PBEsol + Boltzmann transport with a constant mean free path run on RhHg2 [P4/mmm, No. 123], r2SCAN-optimized geometry (remark: not checked against measurements) finished: transverse orbital magnetoresistance Δρ/ρ at Bλ = 100 T nm (averaged over three axes) = 1.1 %, transverse orbital magnetoresistance Δρ/ρ at Bλ = 1000 T nm (averaged over three axes) = 23 %, longitudinal orbital MR ratio [ρ(B) − ρ(0)]/ρ(0) at Bℓ = 100 T nm, three-axis mean = 0.26 %, longitudinal orbital MR ratio [ρ(B) − ρ(0)]/ρ(0) at Bℓ = 1000 T nm, three-axis mean = 7.5 %
r2SCAN + Boltzmann transport with a constant mean free path run on MoAl4 [Cm], r2SCAN structure, axes c < a < b (remark: not checked against measurements) finished: transverse orbital magnetoresistance Δρ/ρ at Bλ = 100 T nm (averaged over three axes) = 1.1 %, transverse orbital magnetoresistance Δρ/ρ at Bλ = 1000 T nm (averaged over three axes) = 40 %, longitudinal orbital MR ratio [ρ(B) − ρ(0)]/ρ(0) at Bℓ = 100 T nm, three-axis mean = 0.41 %, longitudinal orbital MR ratio [ρ(B) − ρ(0)]/ρ(0) at Bℓ = 1000 T nm, three-axis mean = 13 %
PBEsol + Boltzmann transport with a constant mean free path run on orthorhombic tungsten diphosphide, geometry optimized at the r²SCAN level, axis convention a < c < b (remark: not checked against measurements) finished: transverse orbital magnetoresistance Δρ/ρ at Bλ = 100 T nm (averaged over three axes) = 0.56 %, transverse orbital magnetoresistance Δρ/ρ at Bλ = 1000 T nm (averaged over three axes) = 28 %, longitudinal orbital MR ratio [ρ(B) − ρ(0)]/ρ(0) at Bℓ = 100 T nm, three-axis mean = 0.086 %, longitudinal orbital MR ratio [ρ(B) − ρ(0)]/ρ(0) at Bℓ = 1000 T nm, three-axis mean = 4.8 %
HSE06 + Boltzmann transport with a constant mean free path run on antiperovskite Sc3SnC, r2SCAN-optimized geometry (remark: not checked against measurements) finished: transverse orbital magnetoresistance Δρ/ρ at Bλ = 100 T nm (averaged over three axes) = 0.20 %, transverse orbital magnetoresistance Δρ/ρ at Bλ = 1000 T nm (averaged over three axes) = 13 %, longitudinal orbital MR ratio [ρ(B) − ρ(0)]/ρ(0) at Bℓ = 100 T nm, three-axis mean = 0.036 %, longitudinal orbital MR ratio [ρ(B) − ρ(0)]/ρ(0) at Bℓ = 1000 T nm, three-axis mean = 1.4 %
PBEsol + Boltzmann transport with a constant mean free path run on HfBi2 [Pnnm, No. 58], after r2SCAN structural relaxation, unit cell with c < a < b (remark: not checked against measurements; without dispersion, so weakly bound layers or chains may lie too far apart) finished: transverse orbital magnetoresistance Δρ/ρ at Bλ = 100 T nm (averaged over three axes) = 5.4 %, transverse orbital magnetoresistance Δρ/ρ at Bλ = 1000 T nm (averaged over three axes) = 110 %, longitudinal orbital MR ratio [ρ(B) − ρ(0)]/ρ(0) at Bℓ = 100 T nm, three-axis mean = 1.5 %, longitudinal orbital MR ratio [ρ(B) − ρ(0)]/ρ(0) at Bℓ = 1000 T nm, three-axis mean = 13 %
r2SCAN with spin–orbit coupling + Boltzmann transport with a constant mean free path run on Na3Pt4Ge4 [I-43m], r2SCAN structure (remark: not checked against measurements) finished: transverse orbital magnetoresistance Δρ/ρ at Bλ = 100 T nm (averaged over three axes) = 2.2 %, transverse orbital magnetoresistance Δρ/ρ at Bλ = 1000 T nm (averaged over three axes) = 35 %, longitudinal orbital MR ratio [ρ(B) − ρ(0)]/ρ(0) at Bℓ = 100 T nm, three-axis mean = 1.3 %, longitudinal orbital MR ratio [ρ(B) − ρ(0)]/ρ(0) at Bℓ = 1000 T nm, three-axis mean = 18 %
PBEsol + Boltzmann transport with a constant mean free path run on La7Ni16 [I-42m, No. 121], r2SCAN-optimized geometry (remark: not checked against measurements) finished: transverse orbital magnetoresistance Δρ/ρ at Bλ = 100 T nm (averaged over three axes) = 4.3 %, transverse orbital magnetoresistance Δρ/ρ at Bλ = 1000 T nm (averaged over three axes) = 100 %, longitudinal orbital MR ratio [ρ(B) − ρ(0)]/ρ(0) at Bℓ = 100 T nm, three-axis mean = 2.1 %, longitudinal orbital MR ratio [ρ(B) − ρ(0)]/ρ(0) at Bℓ = 1000 T nm, three-axis mean = 35 %
r2SCAN with spin–orbit coupling + Boltzmann transport with a constant mean free path run on indium triphosphide (InP3) [R-3m, No. 166], r2SCAN-optimized geometry (remark: not checked against measurements) finished: transverse orbital magnetoresistance Δρ/ρ at Bλ = 100 T nm (averaged over three axes) = 2.4 %, transverse orbital magnetoresistance Δρ/ρ at Bλ = 1000 T nm (averaged over three axes) = 83 %, longitudinal orbital MR ratio [ρ(B) − ρ(0)]/ρ(0) at Bℓ = 100 T nm, three-axis mean = 0.82 %, longitudinal orbital MR ratio [ρ(B) − ρ(0)]/ρ(0) at Bℓ = 1000 T nm, three-axis mean = 12 %